Calculated properties

Task: estimate the PBE result for a (001)-oriented surface of rock-salt ScSb (11.8 Å film).
Answer: mean NN distance 2.900 angstrom, film thickness (nucleus to nucleus) 9.125 angstrom and smallest interatomic separation 2.851 angstrom

Q: What does PBE give for a (001)-oriented surface of Hf<sub>2</sub>ZrC<sub>3</sub> (Immm) (4.9 Å film)?
A: The computed band gap E<sub>g</sub> is 0.00 eV.

Task: estimate the LDA result for a (100)-oriented surface of tetragonal YC<sub>2</sub> (9.1 Å film) (remark: doubtful: it includes the strain energy of another functional's geometry).
Answer: surface energy per unit area 1.54 J/m²

Task: estimate the PBE result for a (11-20)-oriented surface of HfTaN<sub>2</sub> (P-6m2) (6.1 Å film).
Answer: N(E) within ~0.2 eV of E<sub>F</sub> 0.433 states/eV per atom

Task: estimate the PBEsol result for Se substituting for N (next to 5 Hf and 1 Zr) in Hf5ZrN6 (C2/m) (8.33% Se).
Answer: N(E) within ~0.4 eV of E<sub>F</sub> 0.303 states/eV per atom

Q: What does PBE give for the (001) surface of SnSi2O6 (C2/c) (10.2 Å film)?
A: The mean NN distance is 1.702 angstrom, the film thickness (nucleus to nucleus) is 9.753 angstrom and the smallest interatomic separation is 1.622 angstrom.

Task: estimate the r2SCAN result for tantalum at the thorium position in zircon ThGeO<sub>4</sub> (1 in 6).
Answer: computed largest gap near E<sub>F</sub> 3.437 eV and computed E<sub>LUMO</sub> − E<sub>HOMO</sub> 0.619 eV

Q: What does PBEsol give for a (311)-oriented surface of Ge (8.7 Å film, hydrogen-capped)?
A: The computed band gap E<sub>g</sub> is 1.10 eV.